Calculated properties

Crystal, Space group, Case, Functional, Remark, Ionization energy [eV]
potassium neodymium double tungstate (KNdW2O8), C2/m, "(11-1) surface plane, outermost layer O, subsurface O, O and WO2, from the bulk band edges", HSE06, 4f levels left out, 7.84
La1 O4 Sr1, Cm, "(100) surface plane, outermost layer O, subsurface Sr, from the bulk band edges", HSE06, -, 4.25
strontium cadmium arsenide Sr2CdAs2, Cmc2_1, "(130) surface plane, outermost layer Sr, subsurface Cd, from the bulk band edges", r2SCAN+rVV10, -, 3.22
Ag2 B1 Ga1 Se4, I-4, "(102) surface plane, outermost layer Se, subsurface Ag2GaBSe, from the bulk band edges", r2SCAN, -, 5.64
CuAu-ordered GaAlN2, P-4m2, "(100) surface, ending in GaN over AlN, from the bulk band edges", HSE06, -, 6.79
Ca1 F2 N2, C2/m, "(001) surface plane, outermost layer F, subsurface Ca, from the bulk band edges", r2SCAN+rVV10, -, 9.23
barium calcium arsenide BaCaAs2, P-6m2, "(10-11) surface plane, outermost layer a half layer of As, subsurface Ca, from the bulk band edges", HSE06, -, 3.86
lanthanum copper oxide LaCu2O4, C2/c, "(111) surface plane, outermost layer O, subsurface LaO, from the bulk band edges", r2SCAN, -, 4.76
barium chromium fluoride BaCrF4, I4/mcm, "(101) surface plane, outermost layer F, subsurface Cr, from the bulk band edges", r2SCAN+U, -, 5.30
LiInW2O8, C2/c, "(010) surface, ending in 4 O over In, from the bulk band edges", HSE06, -, 8.32
barium hafnium oxide Ba4HfO6, R-3c, "(01-12) surface plane, outermost layer a half layer of Ba, subsurface O, from the bulk band edges", HSE06, -, 3.11
magnesium niobium oxide Mg3Nb6O11, P-3m1, "(01-11) surface plane, outermost layer Nb4O5, subsurface Mg, from the bulk band edges", r2SCAN, -, 3.57